Formula; Space group; Case; Method; Remark; Ordinary Hall effect (OHE) coefficient in a weak a-axis magnetic field at 295 K (negative for electrons) [×10⁻¹⁰ m³/C]; Ordinary Hall coefficient R0 in the low-field limit (T = 295 K, H ∥ c, negative for electrons) [×10⁻¹⁰ m³/C]; Direction-averaged initial slope dρ_H/dB of the ordinary Hall resistivity at 295 K (negative if electron-like) [×10⁻¹⁰ m³/C]
Ni2Ga; P6_3/mmc; cell and coordinates from the r²SCAN meta-GGA; HSE06 + Boltzmann transport with a constant mean free path; "the same calculation in r2SCAN missed its lab check; the lattice has imaginary phonons at 295 K in one or more functionals; a component's sign depends on the scattering that is assumed; so anisotropic that a polycrystal's value can lie far from the mean"; 0.025; 0.851; 0.301